DFT results

formula & theory & remark & activation energy relative to the separately adsorbed reactants [eV] \\
\hline
step in which adsorbed CH2CO and adsorbed O react to give adsorbed CHCO and adsorbed OH on Ru(10-15) & rev-vdW-DF2 & this method missed its lab check; a lower path, on which other bonds change too, may exist & 1.71 \\
the reaction MoOCl4* + Al* → MoOCl3* + AlCl* on Mo(321) & RPBE//rev-vdW-DF2 & the path may rise further; only an estimate, as no saddle converged; further bonds break past the saddle & 0.28 \\